| Formula | Space group | Functional | Remark | Mixing enthalpy with respect to R-3m CsIBr2 and R-3m RbIBr2 [meV/atom] |
|---|---|---|---|---|
| Cs2RbI3Br6 | C2/m, no. 12 | PBEsol+D3(BJ) | doubtful: it includes the strain energy of another functional's geometry | 0.253 |
| CsRb2I3Br6 | C2/m, no. 12 | PBEsol+D3(BJ) | doubtful: it includes the strain energy of another functional's geometry | 0.377 |